First-principles data

Crystal & Case & Functional & Remark & Result \\
\hline
amorphous InGaZnO4 of low density (4.75 g/cm³) & O atom (bonded to 2 In, 1 Ga and 1 Zn at 1.99 to 2.30 Å), defect-free, quenched sample 1 & r²SCAN with semicore states & such values missed their lab check; a learned potential made the glass & C_Q (e²qQ/h) of ¹⁷O 2.73 MHz \\
non-crystalline In–Ga–Zn oxide with [In]:[Ga]:[Zn] = 2:1:2 & O atom (bonded to 1 In and 3 Ga; 3.56 Å from the defect) at interstitial H (charge +1; as a hydroxyl; nearest metals Ga at 2.4 Å, In at 2.4 Å, In at 2.7 Å, Zn at 2.8 Å and Zn at 3.0 Å) & r²SCAN & such values missed their lab check; a learned potential made the glass & C_Q (e²qQ/h) of ¹⁷O 3.05 MHz; EFG asymmetry parameter η 0.17 \\
non-crystalline In–Ga–Zn oxide with [In]:[Ga]:[Zn] = 1:4:1 & O atom (bonded to 3 Ga; 2.59 Å from the defect) at interstitial H (charge -1; as H on metal; nearest metals Ga at 1.5 Å, Zn at 1.7 Å, Ga at 2.9 Å, Ga at 3.3 Å and Ga at 3.4 Å) & HSE06 on r²SCAN geometries & such values missed their lab check; a learned potential made the glass; usually not the lowest form at this charge & C_Q (e²qQ/h) of ¹⁷O 5.30 MHz \\
a-InGaO (In:Ga = 1:2) & O atom (bonded to 2 In and 1 Ga; to 2 In and 2 Ga without the defect; 2.21 Å from the defect) at an O vacancy (charge +2; the missing O was bonded to 1 In and 2 Ga; nearest metals Ga at 1.8 Å, Ga at 2.2 Å, In at 2.7 Å, Ga at 3.5 Å and Ga at 3.5 Å) & LAK on r²SCAN geometries & such values missed their lab check; a learned potential made the glass; includes a lasting rearrangement of the glass & C_Q (e²qQ/h) of ¹⁷O -4.22 MHz \\
amorphous In-Ga oxide (In:Ga = 3:1) & O atom (bonded to 2 In and 1 Ga; 3.44 Å from the defect) (the higher in coupling of 2 such) at an O vacancy (charge 0; the missing O was bonded to 1 In and 2 Ga; nearest metals Ga at 2.0 Å, In at 2.0 Å, Ga at 2.7 Å, Ga at 3.2 Å and In at 3.5 Å) & r²SCAN & such values missed their lab check; a learned potential made the glass & C_Q (e²qQ/h) of ¹⁷O 5.62 MHz; EFG asymmetry parameter η 0.74 \\
non-crystalline In–Ga–Zn oxide with [In]:[Ga]:[Zn] = 4:1:1 & O atom (bonded to 2 In and 1 Ga; 2.68 Å from the defect) at interstitial H (charge -1; as H on metal; nearest metals In at 1.9 Å, In at 2.0 Å, Ga at 2.8 Å, In at 3.0 Å and In at 3.1 Å) & r²SCAN & such values missed their lab check; a learned potential made the glass; usually not the lowest form at this charge & C_Q (e²qQ/h) of ¹⁷O 5.01 MHz; EFG asymmetry parameter η 0.64 \\
amorphous In-Ga-Zn oxide (In:Ga:Zn = 1:3:2) & O atom (bonded to 1 In, 1 Ga and 1 Zn; to 1 Ga and 2 Zn without the defect; 2.87 Å from the defect) at an O vacancy (charge +2; the missing O was bonded to 2 In and 2 Zn; nearest metals In at 2.0 Å, In at 2.2 Å, Zn at 2.7 Å, Zn at 3.2 Å and Zn at 3.7 Å) & r²SCAN & such values missed their lab check; a learned potential made the glass & C_Q (e²qQ/h) of ¹⁷O 4.98 MHz; EFG asymmetry parameter η 0.29 \\
amorphous In-Ga-Zn oxide (In:Ga:Zn = 1:1:2) & O atom (bonded to 4 Zn at 1.89 to 2.40 Å), defect-free, quenched sample 2 & r²SCAN with semicore states & such values missed their lab check; a learned potential made the glass & C_Q (e²qQ/h) of ¹⁷O 1.05 MHz \\
non-crystalline In–Ga–Zn oxide with [In]:[Ga]:[Zn] = 4:2:3 & O atom (bonded to 1 In, 1 Ga and 1 Zn at 1.83 to 2.21 Å) (the lower in coupling of 2 such), pristine, quenched model 3 & r²SCAN & such values missed their lab check; a learned potential made the glass & C_Q (e²qQ/h) of ¹⁷O 2.39 MHz; EFG asymmetry parameter η 0.47 \\
amorphous In-Ga-Zn oxide (In:Ga:Zn = 5:1:3) & O atom (bonded to 2 In and 2 Zn; 3.20 Å from the defect) at interstitial H (charge -1; as a hydroxyl; nearest metals Zn at 2.6 Å, In at 2.6 Å, Zn at 3.0 Å, In at 3.0 Å and In at 3.2 Å) & LAK on r²SCAN geometries & such values missed their lab check; a learned potential made the glass; it may ionize in a larger cell; metals trap two of the electrons, and in HSE06 such forms are almost never as stable as charge +1; includes a lasting rearrangement of the glass & C_Q (e²qQ/h) of ¹⁷O 1.73 MHz \\
a-InZnO (In:Zn = 2:1) & O atom (bonded to 3 In and 1 Zn; 3.42 Å from the defect) at interstitial H (charge +1; as a hydroxyl; nearest metals In at 2.6 Å, In at 2.6 Å, Zn at 2.7 Å, Zn at 2.8 Å and Zn at 3.0 Å) & r²SCAN & such values missed their lab check; a learned potential made the glass; includes a lasting rearrangement of the glass & C_Q (e²qQ/h) of ¹⁷O -1.07 MHz; EFG asymmetry parameter η 0.52 \\
a-InGaO (In:Ga = 1:1) & O atom (bonded to 3 In and 1 Ga; 3.92 Å from the defect) at interstitial H (charge +1; as a hydroxyl; nearest metals Ga at 2.5 Å, Ga at 2.7 Å, In at 2.7 Å, In at 2.7 Å and Ga at 2.8 Å) & HSE06 on r²SCAN geometries & such values missed their lab check; a learned potential made the glass & C_Q (e²qQ/h) of ¹⁷O -3.86 MHz \\
non-crystalline In–Ga–Zn oxide with [In]:[Ga]:[Zn] = 3:1:2 & O atom (bonded to 3 In at 2.05 to 2.13 Å), pristine, quenched model 7 & r²SCAN with semicore states & such values missed their lab check; a learned potential made the glass & C_Q (e²qQ/h) of ¹⁷O 3.66 MHz \\